Within PBEsol+DMFT, MnNi2 (Pnma) is found to have a largest long-lived d-shell local moment in the paramagnetic state of 3.163 μ_B and a largest unscreened (instantaneous) d-shell local moment of 3.413 μ_B.